Task: estimate the HSE03 result for a substitutional iodine impurity at the selenium site (ISe) (site 6 of 6) in trigonal Hf4SSe6Te (P3m1, #156) (site fraction 1/24).
Answer: DOS within ~0.4 eV of E_F 0.190 states/eV per atom

Task: estimate the PBEsol result for a neutral V-on-Nb antisite in NbV2Ga2 (P4/mbm) (30-atom cell).
Answer: DOS within ~0.4 eV of E_F 0.626 states/eV per atom

Task: estimate the LDA result for a neutral plutonium monovacancy (VPu) in cubic In3Pu (Pm-3m, #221) (32-atom host supercell).
Answer: DOS within ~0.4 eV of E_F 1.545 states/eV per atom, DOS spin polarization near E_F 1.43 %, total spin moment m_s of the cell 4.859 μB and maximum local spin moment 5.201 μB

Task: estimate the HSE12s result for a neutral zirconium monovacancy (VZr) in trigonal Pt3Se10Zr2 (P-3m1, #164) (45-atom host supercell).
Answer: DOS within ~0.4 eV of E_F 0.242 states/eV per atom